Cs<sub>2</sub>NiH<sub>4</sub> [I4/mmm] was studied in LDA, where its lowest ω<sub>opt</sub>(Γ) (< 0 if imaginary) equals 28.49 cm^-1.
Within PBEsol, RbGaPH [P3m1] is found to have a lowest ω<sub>opt</sub>(Γ) (< 0 if imaginary) of 83.64 cm^-1.
Within PET-OMat-S (machine-learned potential), La<sub>3</sub>Fe<sub>2</sub>N<sub>3</sub>P<sub>2</sub> [I4/mmm] is found to have a lowest ω<sub>opt</sub>(Γ) (< 0 if imaginary) of 78.25 cm^-1.
Within PBEsol, Rb<sub>2</sub>YScS<sub>4</sub> [P-3m1] is found to have a lowest ω<sub>opt</sub>(Γ) (< 0 if imaginary) of 53.24 cm^-1.
Ti2Co2Pd [P4/mbm] was studied in PET-OMat-S (machine-learned potential), where its lowest ω<sub>opt</sub>(Γ) (< 0 if imaginary) equals 83.77 cm^-1.
Pt3AgGa2 [P4/mmm] was studied in PET-MAD-S 1.6 (machine-learned potential), where its lowest ω<sub>opt</sub>(Γ) (< 0 if imaginary) equals 33.03 cm^-1.
Within PET-MAD-S 1.6 (machine-learned potential), Y<sub>4</sub>PtZn<sub>2</sub>Al [R-3m] is found to have a lowest ω<sub>opt</sub>(Γ) (< 0 if imaginary) of 60.56 cm^-1.
Within MACE-MPA-0 (machine-learned potential), Ag<sub>2</sub>SiTe<sub>3</sub> [Cc] is found to have a lowest ω<sub>opt</sub>(Γ) (< 0 if imaginary) of 27.79 cm^-1.
MnFe<sub>3</sub>Co [Cmmm] was studied in PBEsol, where its lowest ω<sub>opt</sub>(Γ) (< 0 if imaginary) equals 89.68 cm^-1.
Within MACE-MPA-0 (machine-learned potential), FeCo<sub>2</sub>Al<sub>8</sub> [Immm] (remark: not the ground state) is found to have a lowest ω<sub>opt</sub>(Γ) (< 0 if imaginary) of 95.11 cm^-1.
Ru<sub>3</sub>Co<sub>2</sub>Ni [P3m1] was studied in MACE-MPA-0 (machine-learned potential), where its lowest ω<sub>opt</sub>(Γ) (< 0 if imaginary) equals 77.95 cm^-1.
Within PBEsol, Y<sub>2</sub>Ni<sub>3</sub> [Cmce] is found to have a lowest ω<sub>opt</sub>(Γ) (< 0 if imaginary) of 70.61 cm^-1.